DFT results

According to r2SCAN+rVV10, C16H14N2NiO5 (space group P-1) has a nearest-neighbour bond length d(H–O) of 0.99 angstrom, a nearest-neighbour bond length d(H–C) of 1.08 angstrom, a nearest-neighbour bond length d(C–O) of 1.25 angstrom, a nearest-neighbour bond length d(N–C) of 1.32 angstrom, a C–C nearest-neighbor distance of 1.36 angstrom and a nearest-neighbour bond length d(Ni–O) of 2.02 angstrom.
According to r2SCAN, CaAgZnF6 (space group P42nm) has a nearest-neighbour bond length d(Zn–F) of 1.97 angstrom, a nearest-neighbour bond length d(Ag–F) of 2.10 angstrom and a nearest-neighbour bond length d(Ca–F) of 2.18 angstrom.
According to r2SCAN+rVV10, Sr2InAs2 (space group Cmc21) has a nearest-neighbour bond length d(In–As) of 2.70 angstrom and a nearest-neighbour bond length d(Sr–As) of 3.11 angstrom.
At the r2SCAN level, Li2La2O2TeSe (space group P4mm) shows a nearest-neighbour bond length d(La–O) of 2.39 angstrom, a nearest-neighbour bond length d(Li–Se) of 2.58 angstrom and a nearest-neighbour bond length d(Li–Te) of 2.74 angstrom.
At the r2SCAN level, Rb3ErNb2O8 (space group P-3m1) shows a nearest-neighbour bond length d(Nb–O) of 1.79 angstrom, a nearest-neighbour bond length d(Er–O) of 2.24 angstrom and a nearest-neighbour bond length d(Rb–O) of 2.66 angstrom.
According to r2SCAN, ErRhGa (space group Pnma) has a nearest-neighbour bond length d(Rh–Ga) of 2.58 angstrom and a nearest-neighbour bond length d(Er–Rh) of 2.81 angstrom.
According to r2SCAN, Bi2Pd3RhO8 (space group P-1) has a nearest-neighbour bond length d(Pd–O) of 1.98 angstrom, a nearest-neighbour bond length d(Rh–O) of 2.01 angstrom and a nearest-neighbour bond length d(Bi–O) of 2.27 angstrom.
At the r2SCAN+rVV10 level, K4NaCuAs2 (space group P63/mmc) shows a nearest-neighbour bond length d(Cu–As) of 2.29 angstrom, a nearest-neighbour bond length d(Na–Cu) of 3.22 angstrom and a nearest-neighbour bond length d(K–As) of 3.26 angstrom.
At the r2SCAN level, Sc2MgPt2 (space group Immm) shows a Pt–Pt nearest-neighbor distance of 2.64 angstrom, a nearest-neighbour bond length d(Mg–Pt) of 2.65 angstrom and a nearest-neighbour bond length d(Sc–Pt) of 2.74 angstrom.
At the r2SCAN level, La2MgIn3 (space group Fmmm) shows a nearest-neighbour bond length d(Mg–In) of 2.86 angstrom and a nearest-neighbour bond length d(La–In) of 3.48 angstrom.
According to r2SCAN, NbMo3B4 (space group Amm2) has a B–B nearest-neighbor distance of 1.84 angstrom, a nearest-neighbour bond length d(Mo–B) of 2.32 angstrom and a nearest-neighbour bond length d(Nb–B) of 2.36 angstrom.
According to r2SCAN+rVV10, La2SnSe (space group Cmcm) has a nearest-neighbour bond length d(La–Se) of 2.98 angstrom and a Sn–Sn nearest-neighbor distance of 3.10 angstrom.
According to r2SCAN+rVV10, C10H20CaN2O8S2 (space group P-1) has a nearest-neighbour bond length d(N–H) of 1.02 angstrom, a nearest-neighbour bond length d(C–H) of 1.09 angstrom, a nearest-neighbour bond length d(C–O) of 1.25 angstrom, a nearest-neighbour bond length d(O–S) of 1.46 angstrom and a nearest-neighbour bond length d(Ca–O) of 2.27 angstrom.
According to r2SCAN, Mg8Ni2Rh (space group C2/m) has a nearest-neighbour bond length d(Mg–Ni) of 2.61 angstrom and a nearest-neighbour bond length d(Mg–Rh) of 2.68 angstrom.
At the r2SCAN level, VMoGaC (space group P-6m2) shows a nearest-neighbour bond length d(V–C) of 2.02 angstrom, a nearest-neighbour bond length d(Mo–C) of 2.11 angstrom, a nearest-neighbour bond length d(V–Ga) of 2.68 angstrom and a nearest-neighbour bond length d(Mo–Ga) of 2.75 angstrom.
According to r2SCAN, NiCu4Zn4 (space group I4/mmm) has a nearest-neighbour bond length d(Ni–Zn) of 2.55 angstrom and a Cu–Cu nearest-neighbor distance of 2.56 angstrom.
According to r2SCAN, Ba3LaNp2O9 (space group Cm) has a nearest-neighbour bond length d(Np–O) of 2.03 angstrom, a nearest-neighbour bond length d(La–O) of 2.34 angstrom and a nearest-neighbour bond length d(Ba–O) of 2.73 angstrom.
At the r2SCAN+rVV10 level, C8H6MoO3 (space group P21/c) shows a nearest-neighbour bond length d(H–C) of 1.08 angstrom, a nearest-neighbour bond length d(C–O) of 1.15 angstrom and a nearest-neighbour bond length d(Mo–H) of 1.71 angstrom.
According to r2SCAN, BaPt2Si2 (space group C2/m) has a nearest-neighbour bond length d(Pt–Si) of 2.41 angstrom and a nearest-neighbour bond length d(Ba–Si) of 3.37 angstrom.
According to r2SCAN+rVV10, Cs2RuBr2F4 (space group Fmmm) has a nearest-neighbour bond length d(Ru–F) of 1.89 angstrom, a nearest-neighbour bond length d(Ru–Br) of 2.49 angstrom and a nearest-neighbour bond length d(Cs–F) of 3.27 angstrom.
According to r2SCAN, YRhIrIn (space group F-43m) has a nearest-neighbour bond length d(Rh–In) of 2.86 angstrom, a nearest-neighbour bond length d(Y–Ir) of 2.86 angstrom and a nearest-neighbour bond length d(Y–Rh) of 2.86 angstrom.
According to r2SCAN, Ca3AgGa2 (space group P4/mmm) has a nearest-neighbour bond length d(Ca–Ga) of 3.14 angstrom and a nearest-neighbour bond length d(Ca–Ag) of 3.20 angstrom.
At the r2SCAN level, Mn2Ga3 (space group P-3m1) shows a nearest-neighbour bond length d(Mn–Ga) of 2.53 angstrom.
According to r2SCAN, Ba8InAl2 (space group Immm) has a Ba–Ba nearest-neighbor distance of 3.50 angstrom, a nearest-neighbour bond length d(Ba–Al) of 3.61 angstrom and a nearest-neighbour bond length d(Ba–In) of 3.80 angstrom.
According to r2SCAN, Ti7Se12 (space group P-1) has a nearest-neighbour bond length d(Ti–Se) of 2.50 angstrom.
According to r2SCAN+rVV10, C24H22O12P4Rb2 (space group P-1) has a nearest-neighbour bond length d(H–O) of 1.02 angstrom, a nearest-neighbour bond length d(H–C) of 1.08 angstrom, a C–C nearest-neighbor distance of 1.39 angstrom, a nearest-neighbour bond length d(P–O) of 1.50 angstrom and a nearest-neighbour bond length d(Rb–O) of 2.84 angstrom.
According to r2SCAN+rVV10, C18H16N2S2 (space group P-1) has a nearest-neighbour bond length d(C–H) of 1.08 angstrom, a nearest-neighbour bond length d(C–N) of 1.33 angstrom, a N–N nearest-neighbor distance of 1.33 angstrom, a C–C nearest-neighbor distance of 1.38 angstrom and a nearest-neighbour bond length d(C–S) of 1.76 angstrom.
At the r2SCAN level, Sr3Ga2S6 (space group C2/c) shows a nearest-neighbour bond length d(Ga–S) of 2.23 angstrom and a nearest-neighbour bond length d(Sr–S) of 2.97 angstrom.
At the r2SCAN level, Zr2CuAl (space group Amm2) shows a nearest-neighbour bond length d(Cu–Al) of 2.52 angstrom, a nearest-neighbour bond length d(Zr–Cu) of 2.84 angstrom and a nearest-neighbour bond length d(Zr–Al) of 2.86 angstrom.
At the r2SCAN level, CuMg30AlO32 (space group P4/mmm) shows a nearest-neighbour bond length d(Al–O) of 1.96 angstrom, a nearest-neighbour bond length d(Mg–O) of 1.97 angstrom and a nearest-neighbour bond length d(Cu–O) of 2.20 angstrom.
At the r2SCAN level, La2B2C3 (space group C2/m) shows a nearest-neighbour bond length d(B–C) of 1.42 angstrom and a nearest-neighbour bond length d(La–C) of 2.54 angstrom.
According to r2SCAN, La6Sn2Ge (space group Amm2) has a nearest-neighbour bond length d(La–Ge) of 3.10 angstrom, a La–La nearest-neighbor distance of 3.12 angstrom and a nearest-neighbour bond length d(La–Sn) of 3.28 angstrom.